Computed values

1. fault with slip vector ½ × 1/6[11-2] on (111) in a random fcc Au0.917In0.083 alloy, without segregation: PBEsol on r²SCAN geometries (remark: not checked against measurements) generalised stacking fault energy 60.4 mJ/m²
2. halfway point of the 1/2[1-11](110) slip path in a random bcc W0.917Ru0.083 alloy, without segregation: PBEsol on r²SCAN geometries (remark: not checked against measurements) generalised stacking fault energy 1492 mJ/m²
3. midpoint of 1/3[1-100] slip on (0001) in random hcp Ru0.667Mo0.333, without segregation: r2SCAN (remark: not checked against measurements) generalised stacking fault energy 584 mJ/m²
4. fault with slip vector ½ × 1/6[11-2] on (111) in a random fcc Ag0.917Mg0.083 alloy, without segregation: RPBE on r²SCAN geometries (remark: not checked against measurements) generalised stacking fault energy 80.5 mJ/m²